compound; symmetry; method; result
Cu3Cr8SnS16; R3m; r2SCAN; "nearest neighbours (Cu–S) 2.27 Å; nearest neighbours (Cr–S) 2.35 Å; nearest neighbours (Sn–S) 2.41 Å"
Y2Cu2Sn; Cmmm; r2SCAN; "colour CIELAB (L*) 73; colour CIELAB (a*) 4; colour CIELAB (b*) -2; colour CIELAB (C*) 4"
Y3NiGa3Ge2; P-62m; r2SCAN; "electrons per atom (filled shells, Y 4d) 2.2; band centre from the Fermi level (filled shells, Y 4d) -2.79 eV; electrons per atom (filled shells, Ni 3d) 8.8; band centre from the Fermi level (filled shells, Ni 3d) -2.25 eV; electrons per atom (filled shells, Ga 4s) 1.1; band centre from the Fermi level (filled shells, Ga 4s) -6.88 eV"
Mn6Ga2N; P4/mmm; r2SCAN; "resistivity times mean free path along worst axis 15.1 ×10⁻¹⁶ Ω m²; spin polarisation of current -4 %"
Ba2AgAu6Bi; C2/m; r2SCAN; "mean Bader charge (Ba) 1.42 e; mean Bader charge (Ag) 0.02 e; mean Bader charge (Au) -0.48 e; mean Bader charge (Bi) 0.04 e"
LiMnRuO6; C2; r2SCAN; "energy above hull 170 meV/atom; cohesive energy 4.46 eV/atom; density 4.14 g/cm³"
Ti2Ta8Ru; C2/m; r2SCAN; "mean Bader charge (Ti) 1.00 e; mean Bader charge (Ta) -0.04 e; mean Bader charge (Ru) -1.70 e"
La4Bi3; I-43d; r2SCAN+rVV10; "plasma frequency 1.22 eV; rms Fermi velocity 1.69 ×10⁵ m/s; resistivity times mean free path 65.6 ×10⁻¹⁶ Ω m²; spin polarisation of current 17 %"
LuBiSe3; R3m; r2SCAN shifted to the HSE06 gap+SOC; "refractive index at 589 nm (across c) 3.75; refractive index at 589 nm (along c) 3.81"
NiZn5; Amm2; r2SCAN; volume 13.2 Å³/atom
C16H38I2N4O2; P-1; r2SCAN+rVV10; "elastic constant (C11) 22.7 GPa; elastic constant (C12) 8.9 GPa; elastic constant (C13) 10.2 GPa; elastic constant (C22) 23.8 GPa; elastic constant (C23) 9.3 GPa; elastic constant (C33) 19.2 GPa"
TaNbCrRu; P4mm; r2SCAN; formation energy -0.22 eV/atom
TlRhVCl6; P312; r2SCAN+U+rVV10; mean electron effective mass 2.40 m_e
ordered W0.5Mo0.5Te0.5Se1.5; P-6m2; r2SCAN+rVV10; "mean Bader basin volume (W) 14.6 Å³; mean Bader basin volume (Mo) 14.7 Å³; mean Bader basin volume (Te) 28.0 Å³; mean Bader basin volume (Se) 24.6 Å³"
AgGe2O2(AsO4); C2/c; r2SCAN; "shear modulus 27.9 GPa; Young's modulus 73.3 GPa; Poisson ratio 0.31; density 5.27 g/cm³; hydrostatic bulk modulus 59.0 GPa; universal anisotropy index 1.5"
LaPd5Au2; I4/mmm; r2SCAN; "interband ε2 (0.5 eV) 6.2; interband ε2 (0.75 eV) 25; interband ε2 (1 eV) 40; interband ε2 (1.25 eV) 49; interband ε2 (1.5 eV) 30; interband ε2 (2 eV) 23"
La3Ti4O12; Pnma; HSE06; sizes of the largest moments within atomic spheres (Ti) 0.27 μB
Nb13W3; Amm2; r2SCAN; "mean Bader basin volume (Nb) 17.0 Å³; mean Bader basin volume (W) 20.1 Å³"
potassium cyanide; R3m; r2SCAN; "field gradient Vzz (K) -1.62 ×10²¹ V/m²; field gradient's asymmetry (K) 0.00; quadrupole coupling size (K) 2.36 MHz; highest NQR line (K) 1.18 MHz; field gradient Vzz (C) -7.93 ×10²¹ V/m²; field gradient's asymmetry (C) 0.00"
Zr3NiRhPtAl3; P-6; r2SCAN; "colour CIELAB (L*) 80; colour CIELAB (a*) -3; colour CIELAB (b*) 5; colour CIELAB (C*) 6"
Gd3SnO; Pm-3m; r2SCAN; formation energy -1.59 eV/atom
Ca3LaIn2; Pmc21; r2SCAN; "unscreened plasma energy of free electrons 1.76 eV; least unscreened plasma energy over polarisations 1.62 eV; lowest plasmon 10.92 eV; plasmonic quality −ε1/ε2 at 633 nm 0.37; sunlight absorbed by an opaque piece 44 %; daylight through a 10 nm film 34 %"
CuIn2Te4; C2/m; r2SCAN+rVV10; mean interband ε2 from 800 to 2500 nm 10
FrK2TaTe4; I-42m; r2SCAN+rVV10; "mean Bader charge (Fr) 0.75 e; mean Bader charge (K) 0.82 e; mean Bader charge (Ta) 1.48 e; mean Bader charge (Te) -0.97 e"